Crystal & Symmetry & Case & Functional & Remark & Result \\
\hline
polar dissociation of an isolated SnF$_{2}$ molecule to SnF⁺ and F⁻ by electron impact & - & - & r2SCAN-D4//ωB97X-D3(BJ) & not checked against measurements & thermochemical threshold energy at 0 K 9.31 eV \\
Pd$_{2}$Si & P$\bar{6}$2m & interstitial Pd (Pd$_{i}$) & LAK + defect scattering theory & not checked against measurements; the crystal distorts easily, so it may depend on the cell; a host atom left its site as it relaxed; may depend on the cell's size; another form has nearly the same energy & residual resistivity in the dilute limit (averaged over directions) 44.3 μΩ cm per at.% \\
amorphous InGaZnO$_{4}$ with a low mass density of 4.75 g cm⁻³ & - & O atom (bonded to 1 In, 1 Ga and 1 Zn; 2.50 Å from the defect) at interstitial H (charge +1; as a hydroxyl; nearest metals Zn at 2.4 Å, In at 2.5 Å, Zn at 2.8 Å, Zn at 2.9 Å and Ga at 3.2 Å) & r2SCAN meta-GGA & not checked against measurements; a learned potential made the glass; includes a lasting rearrangement of the glass; without the cell's charged background, about 0.2 eV higher per unit of positive charge; with the core hole its sign may differ & initial-state O 1s binding-energy shift (relative to its element's mean in the defect-free film) 0.03 eV; initial-state O 1s binding-energy shift (relative to the same atom without the defect) -0.08 eV \\
amorphous In-Zn-O with In:Zn = 1:2 & - & O atom (neighbours Zn at 1.91 Å (which has 4 O), Zn at 1.95 Å (3 O), Zn at 1.98 Å (4 O), In at 2.15 Å (6 O); 2.37 Å from the defect) at an O vacancy holding one H (charge -1; as H on metal; the missing O was bonded to 2 In and 2 Zn; nearest metals Zn at 1.9 Å, Zn at 2.0 Å, In at 2.2 Å, In at 2.4 Å and Zn at 3.3 Å) & r2SCAN ΔSCF & not checked against measurements; a learned potential made the glass; it may ionize in a larger cell; metals trap two of the electrons, and in HSE06 such forms are almost never as stable as charge +1; without the cell's charged background, about 0.2 eV higher per unit of positive charge & core-level O 1s binding-energy shift (relative to its element's mean in the defect-free film) 0.36 eV \\
substitutional N at a site 3.7 Å below the Cu(110) surface & - & N moves off-site on relaxation & RPBE on rescaled rev-vdW-DF2 geometries & the same calculation in rev-vdW-DF2 missed its lab check on pure metals & substitution energy (N taken from gaseous NH3 minus 3/2 H2, Cu returned to solid Cu) 3.81 eV \\
a free-standing (110) film of 6 cation layers cut from tetragonal (P42/nmc) HfO2 & - & indexed on a 3.6 × 3.6 × 5.2 Å cell, with 2 HF taken up on each face per 26 Å² cell & HSE06 on r2SCAN+rVV10 geometries & not checked against measurements; it may have no barrier to the lower form; only metastable & surface energy (mean of both faces, relative to the crystal and free HF at 0 K) -1.0 J/m2; energy relative to the bulk monoclinic (P21/c) phase and free HF at 0 K -104.8 meV per cation \\
aqueous Si(OSiH$_{3}$)$_{2}$(NH$_{2}$)-NHSiH$_{3}$ + H$_{3}$PO$_{4}$ reaction (Si–N cleavage, silicon oxynitride cluster model) & - & 3 extra explicit H2O, [etchant] = 1 M, associative pathway & r2SCAN-D4/SMD//B3LYP-D4 & this method missed its lab check & Gibbs energy of the reactant complex relative to the separated reactants (25 °C) 0.7 kJ/mol; Gibbs energy of the first transition state relative to the separated reactants (Si-O forms, 25 °C) 20.4 kJ/mol; Gibbs energy of the first intermediate relative to the separated reactants (adduct, 25 °C) -13.6 kJ/mol; Gibbs energy of the second transition state relative to the separated reactants (2 H transfers, 25 °C) 1.5 kJ/mol; Gibbs energy of the second intermediate relative to the separated reactants (adduct, 25 °C) -21.6 kJ/mol; Gibbs energy of the third transition state relative to the separated reactants (Si-N breaks, 25 °C) -5.6 kJ/mol \\
CH$_{3}$NH$_{2}$ adsorbed on the N/Ti-terminated TiN(100) surface & - & - & optB88-vdW//rev-vdW-DF2 & the same calculation in rev-vdW-DF2 missed its lab check & adsorption energy (negative if bound) -1.08 eV; formation energy (against CH4(g), NH3(g) and H2(g)) -0.05 eV \\
Si4O5N2 on Si(001) & - & Si atom (bonded to 1 O at 1.64 Å, 2 N at 1.73 to 1.76 Å and 1 Si at 2.52 Å; 1.4 Å from the defect's centre; 5.0 Å into the amorphous Si4O5N2 from the interface) at an O vacancy (charge 0; 4.8 Å into the amorphous Si4O5N2 from the interface) in a stack & HSE06 ΔSCF & atoms' shifts narrowly missed their lab check; one small model of the interface; the frozen core made Si's shifts 12% too large in test molecules; includes this model's interface dipole & core-level Si 2p binding-energy shift (relative to the mean line inside the Si without the defect) 2.64 eV \\
the reaction Ti(CH2)Cl3* → TiCl3* + CH2* on Al-terminated γ-TiAl(110) & - & - & optB88-vdW//rev-vdW-DF2 & the same calculation in rev-vdW-DF2 missed its lab check; the saddle has no imaginary mode on a rigid slab & activation barrier from the adsorbed reactant 0.22 eV \\
bare TiO$_{2}$ anatase (101) surface & - & Si atom (in C3H9Si; bonded to 3 C, and to O of the surface) of reacted SiMe3Cl (split into C3H9Si (on O) and Cl (on Ti)), adsorption density 0.86 nm⁻² & r2SCAN ΔSCF on r2SCAN+rVV10 geometries & its lab check passed, but had no case like this; other products may be lower & core-level Si 2p3/2 binding energy (from the vacuum level of the adsorbate-free surface, calibrated to one measured line) 106.28 eV \\
CH$_{3}$NCH$_{2}$(a) → CH$_{3}$NCH(a) + H(a) on the Al-terminated (110) face of Al$_{3}$Ti & - & - & harmonic transition-state theory on optB88-vdW//rev-vdW-DF2 & the same calculation in rev-vdW-DF2 missed its lab check on barriers & log10 of the forward rate constant in s⁻¹ (200 °C) 8.5; log10 of the forward rate constant in s⁻¹ (300 °C) 9.3; log10 of the forward rate constant in s⁻¹ (400 °C) 9.9; log10 of the backward rate constant in s⁻¹ (300 °C, per site at unit coverages) 9.8; log10 of the reaction probability per collision from the gas (300 °C) 0.0 \\
(101) surface of α-cristobalite SiO$_{2}$ with a single-silanol density of 4.9 nm⁻² & - & etch step (*O)3SiCl + HF(g) → (*O)3SiF + HCl(g) (HF replacing Cl), lateral cell size: 1.63 nm² & transition-state theory on HSE06-D3(BJ)//r2SCAN+rVV10 & r2SCAN+rVV10 missed its lab check on barriers; a higher saddle may lie on the way & log10 of the rate of crossing the barrier in s⁻¹ (from the gas at 1 Torr, per free site, 250 °C) -9.2; log10 of the rate of crossing the barrier in s⁻¹ (from the gas at 1 Torr, per free site, 600 °C) -4.4; log10 of the rate constant of crossing the barrier in s⁻¹ (from the adsorbed state, 25 °C) -18.6; log10 of the rate constant of crossing the barrier in s⁻¹ (from the adsorbed state, 250 °C) -5.1; log10 of the rate constant of crossing the barrier in s⁻¹ (from the adsorbed state, 600 °C) 2.1 \\
gaseous CH2=C=O & - & name: ketene & ωB97M-V//ωB97X-D3(BJ) & - & change in the cation's energy on relaxing from the neutral's geometry -0.18 eV \\
wurtzite-structure GaN containing 16.7 at.% magnesium and 16.7 at.% zirconium relative to total cations & - & (0001) film, +2% epitaxial strain, one Ga$_{32}$Mg$_{8}$Zr$_{8}$N$_{48}$ SQS supercell & r2SCAN+rVV10 & - & density 5.325 g/cm³; effective polar phonon frequency (perpendicular to c) 505 cm-1; effective polar phonon frequency (along c) 416 cm-1 \\
Mo(N(CH$_{3}$)$_{2}$)4* → Mo(CH$_{3}$NCH$_{2}$)(N(CH$_{3}$)$_{2}$)3* + H* on C-precovered Mo(110) (9.1 C/nm²) & - & periodic surface cell of 1.75 square nanometres & r2SCAN+rVV10//rev-vdW-DF2 & the same calculation in rev-vdW-DF2 missed its lab check on clean surfaces' barriers; the surface itself rearranges; the layer rearranges into a lower form than its reference; it may split as it lands; the layer has a lower arrangement that the search missed; counts from the reactant's rearranged layer; may include a further rebuilding of the surface & activation barrier from the adsorbed reactant 0.87 eV \\